Boltzmann equation in r2SCAN+rVV10, with In's mass set to 27 run on InTe (P63/mmc), temperature: 300, mass of: In, mass: 27.0 finished: share of κ_lat due to interband phonon tunnelling at room temperature (r2SCAN, Boltzmann equation, mass substitution on one element) = 0.00 %, four-phonon scattering fraction for heat-carrying modes at room temperature from the Boltzmann transport equation with r2SCAN and an altered atomic mass for one element = 18.0 %, mean free path Λ_50 at which the normalized cumulative κ_lat reaches 0.5 (r²SCAN BTE, one element's mass modified, T = 300 K) = 70.2 nm, lattice thermal conductivity along the a axis at room temperature from the Boltzmann transport equation in r2SCAN with the atomic mass of one element changed = 12.10 W/m-K, κ_L along b at room temperature (r2SCAN, phonon BTE, modified mass for one element) = 12.10 W/m-K, c-axis lattice thermal conductivity at room temperature from the Boltzmann transport equation in r2SCAN with the atomic mass of one element altered = 1.60 W/m-K
Boltzmann equation in r2SCAN+rVV10, with B's mass set to 114.8 run on Ag2AlBSe4 (I-4), temperature: 300, mass of: B, mass: 114.8 finished: share of κ_lat due to interband phonon tunnelling at room temperature (r2SCAN, Boltzmann equation, mass substitution on one element) = 22.00 %, four-phonon scattering fraction for heat-carrying modes at room temperature from the Boltzmann transport equation with r2SCAN and an altered atomic mass for one element = 22.0 %, mean free path Λ_50 at which the normalized cumulative κ_lat reaches 0.5 (r²SCAN BTE, one element's mass modified, T = 300 K) = 3.8 nm, lattice thermal conductivity along the a axis at room temperature from the Boltzmann transport equation in r2SCAN with the atomic mass of one element changed = 0.76 W/m-K, κ_L along b at room temperature (r2SCAN, phonon BTE, modified mass for one element) = 0.76 W/m-K, c-axis lattice thermal conductivity at room temperature from the Boltzmann transport equation in r2SCAN with the atomic mass of one element altered = 0.53 W/m-K
Boltzmann equation in r2SCAN, with Mg's mass set to 65.4 run on Mg4TeSe2S (I-42m), temperature: 300, mass of: Mg, mass: 65.4 finished: share of κ_lat due to interband phonon tunnelling at room temperature (r2SCAN, Boltzmann equation, mass substitution on one element) = 1.34 %, four-phonon scattering fraction for heat-carrying modes at room temperature from the Boltzmann transport equation with r2SCAN and an altered atomic mass for one element = 11.1 %, mean free path Λ_50 at which the normalized cumulative κ_lat reaches 0.5 (r²SCAN BTE, one element's mass modified, T = 300 K) = 99.0 nm, lattice thermal conductivity along the a axis at room temperature from the Boltzmann transport equation in r2SCAN with the atomic mass of one element changed = 8.89 W/m-K, κ_L along b at room temperature (r2SCAN, phonon BTE, modified mass for one element) = 8.89 W/m-K, c-axis lattice thermal conductivity at room temperature from the Boltzmann transport equation in r2SCAN with the atomic mass of one element altered = 8.66 W/m-K
Boltzmann equation in r2SCAN, with Mg's mass set to 10.7 run on ordered Mg0.25Zn0.75O (Pmn21), temperature: 300, mass of: Mg, mass: 10.7 finished: share of κ_lat due to interband phonon tunnelling at room temperature (r2SCAN, Boltzmann equation, mass substitution on one element) = 0.97 %, four-phonon scattering fraction for heat-carrying modes at room temperature from the Boltzmann transport equation with r2SCAN and an altered atomic mass for one element = 7.5 %, mean free path Λ_50 at which the normalized cumulative κ_lat reaches 0.5 (r²SCAN BTE, one element's mass modified, T = 300 K) = 179.0 nm, lattice thermal conductivity along the a axis at room temperature from the Boltzmann transport equation in r2SCAN with the atomic mass of one element changed = 24.33 W/m-K, κ_L along b at room temperature (r2SCAN, phonon BTE, modified mass for one element) = 23.22 W/m-K, c-axis lattice thermal conductivity at room temperature from the Boltzmann transport equation in r2SCAN with the atomic mass of one element altered = 27.91 W/m-K
Boltzmann equation in r2SCAN+rVV10, with Hg's mass set to 24.3 run on ordered Mg0.5Hg0.5Se (I-42d), temperature: 300, mass of: Hg, mass: 24.3 finished: share of κ_lat due to interband phonon tunnelling at room temperature (r2SCAN, Boltzmann equation, mass substitution on one element) = 11.70 %, four-phonon scattering fraction for heat-carrying modes at room temperature from the Boltzmann transport equation with r2SCAN and an altered atomic mass for one element = 36.2 %, mean free path Λ_50 at which the normalized cumulative κ_lat reaches 0.5 (r²SCAN BTE, one element's mass modified, T = 300 K) = 10.0 nm, lattice thermal conductivity along the a axis at room temperature from the Boltzmann transport equation in r2SCAN with the atomic mass of one element changed = 1.73 W/m-K, κ_L along b at room temperature (r2SCAN, phonon BTE, modified mass for one element) = 1.73 W/m-K, c-axis lattice thermal conductivity at room temperature from the Boltzmann transport equation in r2SCAN with the atomic mass of one element altered = 1.78 W/m-K
Boltzmann equation in r2SCAN, with Pt's mass set to 68 run on O6PtSr4 (R-3c), temperature: 300, mass of: Pt, mass: 68.0 finished: share of κ_lat due to interband phonon tunnelling at room temperature (r2SCAN, Boltzmann equation, mass substitution on one element) = 10.75 %, four-phonon scattering fraction for heat-carrying modes at room temperature from the Boltzmann transport equation with r2SCAN and an altered atomic mass for one element = 5.9 %, mean free path Λ_50 at which the normalized cumulative κ_lat reaches 0.5 (r²SCAN BTE, one element's mass modified, T = 300 K) = 18.5 nm, lattice thermal conductivity along the a axis at room temperature from the Boltzmann transport equation in r2SCAN with the atomic mass of one element changed = 3.36 W/m-K, κ_L along b at room temperature (r2SCAN, phonon BTE, modified mass for one element) = 3.36 W/m-K, c-axis lattice thermal conductivity at room temperature from the Boltzmann transport equation in r2SCAN with the atomic mass of one element altered = 4.30 W/m-K
Boltzmann equation in r2SCAN, with Sr's mass set to 40.1 run on SrCa2O3 (P-3m1), temperature: 300, grain: 20, mass of: Sr, mass: 40.1 finished: share of κ_lat due to interband phonon tunnelling at room temperature (r2SCAN, Boltzmann equation, mass substitution on one element) = 2.45 %, four-phonon scattering fraction for heat-carrying modes at room temperature from the Boltzmann transport equation with r2SCAN and an altered atomic mass for one element = 10.6 %, mean free path Λ_50 at which the normalized cumulative κ_lat reaches 0.5 (r²SCAN BTE, one element's mass modified, T = 300 K) = 21.2 nm, lattice thermal conductivity along the a axis at room temperature from the Boltzmann transport equation in r2SCAN with the atomic mass of one element changed = 14.03 W/m-K, κ_L along b at room temperature (r2SCAN, phonon BTE, modified mass for one element) = 14.03 W/m-K, c-axis lattice thermal conductivity at room temperature from the Boltzmann transport equation in r2SCAN with the atomic mass of one element altered = 16.49 W/m-K
Boltzmann equation in r2SCAN+rVV10, with Zn's mass set to 24.3 run on Zn2Ge2AsP3 (C2), temperature: 300, grain: 50, mass of: Zn, mass: 24.3 finished: share of κ_lat due to interband phonon tunnelling at room temperature (r2SCAN, Boltzmann equation, mass substitution on one element) = 0.32 %, four-phonon scattering fraction for heat-carrying modes at room temperature from the Boltzmann transport equation with r2SCAN and an altered atomic mass for one element = 5.8 %, mean free path Λ_50 at which the normalized cumulative κ_lat reaches 0.5 (r²SCAN BTE, one element's mass modified, T = 300 K) = 305.3 nm, lattice thermal conductivity along the a axis at room temperature from the Boltzmann transport equation in r2SCAN with the atomic mass of one element changed = 31.85 W/m-K, κ_L along b at room temperature (r2SCAN, phonon BTE, modified mass for one element) = 29.94 W/m-K, c-axis lattice thermal conductivity at room temperature from the Boltzmann transport equation in r2SCAN with the atomic mass of one element altered = 32.43 W/m-K
Boltzmann equation in r2SCAN, with Cd's mass set to 200.6 run on CdS3Zn2 (Cmc21), temperature: 300, mass of: Cd, mass: 200.6 finished: share of κ_lat due to interband phonon tunnelling at room temperature (r2SCAN, Boltzmann equation, mass substitution on one element) = 1.00 %, four-phonon scattering fraction for heat-carrying modes at room temperature from the Boltzmann transport equation with r2SCAN and an altered atomic mass for one element = 14.0 %, mean free path Λ_50 at which the normalized cumulative κ_lat reaches 0.5 (r²SCAN BTE, one element's mass modified, T = 300 K) = 377.1 nm, lattice thermal conductivity along the a axis at room temperature from the Boltzmann transport equation in r2SCAN with the atomic mass of one element changed = 7.96 W/m-K, κ_L along b at room temperature (r2SCAN, phonon BTE, modified mass for one element) = 8.27 W/m-K, c-axis lattice thermal conductivity at room temperature from the Boltzmann transport equation in r2SCAN with the atomic mass of one element altered = 8.08 W/m-K
Boltzmann equation in r2SCAN, with Mg's mass set to 65.4 run on ordered Mg0.5Zn0.5O (Pna21), temperature: 300, grain: 20, mass of: Mg, mass: 65.4 finished: share of κ_lat due to interband phonon tunnelling at room temperature (r2SCAN, Boltzmann equation, mass substitution on one element) = 0.91 %, four-phonon scattering fraction for heat-carrying modes at room temperature from the Boltzmann transport equation with r2SCAN and an altered atomic mass for one element = 8.1 %, mean free path Λ_50 at which the normalized cumulative κ_lat reaches 0.5 (r²SCAN BTE, one element's mass modified, T = 300 K) = 123.1 nm, lattice thermal conductivity along the a axis at room temperature from the Boltzmann transport equation in r2SCAN with the atomic mass of one element changed = 41.28 W/m-K, κ_L along b at room temperature (r2SCAN, phonon BTE, modified mass for one element) = 40.02 W/m-K, c-axis lattice thermal conductivity at room temperature from the Boltzmann transport equation in r2SCAN with the atomic mass of one element altered = 44.95 W/m-K
Boltzmann equation in r2SCAN, with Be's mass set to 27 run on ZnBe2Te3 (Cc), temperature: 300, mass of: Be, mass: 27.0 finished: share of κ_lat due to interband phonon tunnelling at room temperature (r2SCAN, Boltzmann equation, mass substitution on one element) = 0.67 %, four-phonon scattering fraction for heat-carrying modes at room temperature from the Boltzmann transport equation with r2SCAN and an altered atomic mass for one element = 9.4 %, mean free path Λ_50 at which the normalized cumulative κ_lat reaches 0.5 (r²SCAN BTE, one element's mass modified, T = 300 K) = 200.9 nm, lattice thermal conductivity along the a axis at room temperature from the Boltzmann transport equation in r2SCAN with the atomic mass of one element changed = 17.76 W/m-K, κ_L along b at room temperature (r2SCAN, phonon BTE, modified mass for one element) = 15.84 W/m-K, c-axis lattice thermal conductivity at room temperature from the Boltzmann transport equation in r2SCAN with the atomic mass of one element altered = 17.24 W/m-K
Boltzmann equation in r2SCAN, with K's mass set to 5.4 run on As4K2SiZn3 (C222), temperature: 300, mass of: K, mass: 5.4 finished: share of κ_lat due to interband phonon tunnelling at room temperature (r2SCAN, Boltzmann equation, mass substitution on one element) = 10.79 %, four-phonon scattering fraction for heat-carrying modes at room temperature from the Boltzmann transport equation with r2SCAN and an altered atomic mass for one element = 8.5 %, mean free path Λ_50 at which the normalized cumulative κ_lat reaches 0.5 (r²SCAN BTE, one element's mass modified, T = 300 K) = 13.1 nm, lattice thermal conductivity along the a axis at room temperature from the Boltzmann transport equation in r2SCAN with the atomic mass of one element changed = 2.58 W/m-K, κ_L along b at room temperature (r2SCAN, phonon BTE, modified mass for one element) = 0.81 W/m-K, c-axis lattice thermal conductivity at room temperature from the Boltzmann transport equation in r2SCAN with the atomic mass of one element altered = 2.61 W/m-K